rev-vdW-DF2//r2SCAN+rVV10 predicts that the reaction Ge2H6(g) → GeH3* + GeH3* (dissociative adsorption) at two bonded surface atoms (bare Si and bare Si) on otherwise H-covered Si(110) (1.25 nm² cell) (remark: not checked against measurements) has a binding energy before reaction (negative if bound) of -0.51 eV and a ΔE_rxn from the separated reactants to the product, at the most favourable site found of -2.33 eV.
ωB97M-V//r2SCAN+rVV10 gives the reaction O-SiH(NMe2)2* + O3 → O-Si(NMe2)2(OOOH)* (oxidant's insertion; following O-H* + SiH(NMe2)3 → O-SiH(NMe2)2* + HNMe2; the grafted Si is bonded to one O of the surface) on α-cristobalite SiO2(101) with 4.9 single Si-OH groups per nm² (1.63 nm² supercell) (remark: not checked against measurements) a binding energy before reaction (negative if bound) of -0.15 eV, a reaction energy ΔE, separated reactants → product of -4.04 eV and a ΔE_rxn from the separated reactants to the product, at the most favourable site found of -4.13 eV.